Computed values

Formula  Space group  Case  Method  Remark  Result
zinc-blende SiGe  F-43m  P on Si's site next to a vacancy of Si, an ordered alloy, net spin 1 μB at charge 0 and 2 μB at charge -1  DD-r2SCAN  the spin is unsure; the same atoms are lower as another defect  (0/-1) thermodynamic transition level above the valence band edge 0.48 eV; (0/-1) thermodynamic transition level below the conduction band edge 0.62 eV
monoclinic HfO2  P21/c  In on Hf's site next to Si on Hf's site, charge 0, spin 1/2, about C1 symmetry, nucleus: Hf with 7 O at 2.03 to 2.25 Å, 2.22 Å from the atom with the most spin  PBEsol on HSE06 geometries  a lower, rearranged state exists; the isotropic part lacks core polarization  isotropic hyperfine coupling constant of ¹⁷⁷Hf -16.1 MHz; dipolar ¹⁷⁷Hf hyperfine coupling constant T (A∥ = a_iso + 2T) 0.49 MHz
h-BN  -  nitrogen on the boron site neighboring magnesium substituting for boron (NB–MgB), at the measured lattice, charge +1  r²SCAN  -  atoms-in-molecules (AIM) charge of one nitrogen atom 1.0 Å from the defect's center -0.84 e; Bader charge on a single N atom at 1.8 Å from the defect centre, the lower of 2 distinct values there -2.15 e; Bader charge on a single N atom at 1.8 Å from the defect centre, the higher of 2 distinct values there 0.06 e; atoms-in-molecules (AIM) charge of one nitrogen atom 2.2 Å from the defect's center -1.17 e; B Bader charge averaged over 2 atoms located 2.3 Å from the center of the defect 2.20 e; atoms-in-molecules (AIM) charge of one nitrogen atom 2.4 Å from the defect's center -2.20 e
diffusion of the pair of substitutional Mo and a vacancy on Al sites along the Σ5 (310)[001] symmetric tilt grain boundary in L12 Al3Sc  -  -  GGA-PBEsol  not checked against measurements  segregation energy relative to the same defect in bulk Al₃Sc (negative = favourable) -2.52 eV
tetragonal O₄SiZr  No. 141  vacancy on the oxygen sublattice neighboring lanthanum substituting for zirconium (VO–LaZr), charge +2, spin 1/2, about C1 symmetry, nucleus: O with 1 Si at 1.60 Å, 1 Zr at 2.15 Å and 1 La at 2.44 Å, 2.43 Å from the atom with the most spin  HSE  the defect's images may have set the spin's place  a_iso(¹⁷O) -5.42 MHz; anisotropic ¹⁷O hyperfine coupling constant b (A∥ = a + 2b) -15.8 MHz; eQV_zz/h at the ¹⁷O nucleus 3.53 MHz; η 0.56; net spin within the atom's Voronoi cell 0.087 electrons; net s-electron spin within the atom's projector augmented-wave sphere 0.001 electrons
gaseous ScCl3(py)  -  name: trichloro(pyridine)scandium  ωB97M-V//ωB97X-D3(BJ)  -  E(cation, optimized) − E(cation, neutral geometry) -0.89 eV; E(anion, optimized) − E(anion, neutral geometry) -0.41 eV
amorphous In-Ga-Zn-O (In:Ga:Zn = 3:2:1)  -  O atom (bonded to 2 In, 1 Ga and 1 Zn at 1.90 to 2.27 Å), defect-free, quenched sample 3  HSE06 on r2SCAN geometries  such values missed their lab check; a learned potential made the glass; the sign means little, as η is near 1  oxygen-17 quadrupolar coupling C_Q -3.82 MHz
rutile GeO₂  No. 136  iridium substituting for germanium (IrGe), net spin 1 μB at charge 0 and 0 μB at charge -1  HISS + one-dimensional multiphonon theory with HSE06 coupling  other routes probably dominate; such values missed their lab check badly, and real capture can be far faster  direct nonradiative multiphonon hole capture cross section at T = 300 K, initial charge state -1 1.6e-24 cm²
diffusion of the interstitial N along the coincidence interface of tetragonal WSi2(110) with N-terminated TiN(111)  -  matched at 4:9 surface cells, rotated by 0.2°, TiN strained by 1.2% and 0.4%  GGA-PBEsol  the same calculation in r2SCAN missed its lab check; an idealized interface; some host atoms leave their sites in the lowest form  segregation energy relative to the same defect in bulk WSi₂ (negative = favourable) -3.33 eV
diamond cubic Si  -  substitutional gallium dopant neighboring a substitutional gallium dopant (GaSi–GaSi), net spin 1 μB at charge -1 and 0 μB at charge -2  HISS  the pair isn't bound at some charges; from an extrapolated curve; such barriers missed their lab check, and real ones can be far lower  Eb,p (classical, CC diagram, q = -2 before capture) 1.84 eV
nitrogen vacancy near the Al₂O₃/Al₀.₂₅Ga₀.₇₅N(0001) interface  -  4.0 Å into the Al0.25Ga0.75N from interface 1, the Ga face, (0001), of Al0.25Ga0.75N against Al2O3, total charge +1, reaction: the N vacancy + H2 → 2 H on its cations  HSE  one path at one site in one model; the H2 is bound to the site; the start is hardly a minimum; not checked against measurements  activation energy of the forward reaction 0.00 eV; EFS − EIS -1.82 eV
quartz (O₂Si)  No. 154  magnesium substituting for silicon neighboring gallium substituting for silicon (MgSi–GaSi), charge 0, spin 1/2, about C1 symmetry, nucleus: Ga with 4 O at 1.74 to 2.21 Å, part of the defect, 3.55 Å from the atom with the most spin  PBEsol on HSE06 geometries  -  ⁶⁹Ga nuclear quadrupole coupling eQV_zz/h 69.5 MHz; net spin within the atom's Voronoi cell 0.000 electrons
amorphous In-Ga-Zn oxide (In:Ga:Zn = 2:1:3)  -  mean spectrum of 8 random O atoms, defect-free, quenched sample 5, 1 eV broadening, energy scale calibrated to ZnO's measured peak  r2SCAN with a full core hole  not checked against measurements; a learned potential made the glass  O K-edge peak absorption cross section (single peak) 1.00 Mb
gas-phase dipolar dissociation MgCl(NiPr₂) + e⁻ → MgCl⁻ + NiPr₂⁺ (rearranged) + e⁻  -  -  ωB97M-V//ωB97X-D3(BJ)  not checked against measurements  thermodynamic threshold (T = 0 K) 6.10 eV
breakdown of Ti(CH₃)Cl already adsorbed on Si/Ti-terminated Ti₅Si₃(0001) into TiCl* and CH₃*  -  -  r2SCAN+rVV10//rev-vdW-DF2  the same calculation in rev-vdW-DF2 missed its lab check; run without spin, with rev-vdW-DF2's change with spin added; the program warned about an electronic state  ETS − EIS, with the adsorbed reactant as initial state 0.68 eV
diffusion of Ti along the boundary of a Σ7 (321)[1̄11] symmetric tilt bicrystal of fcc Ir  -  -  RPBE  the same calculation in r2SCAN missed its lab check  energy change on segregation from the lowest-energy site in bulk Ir (negative if energetically favourable) -0.04 eV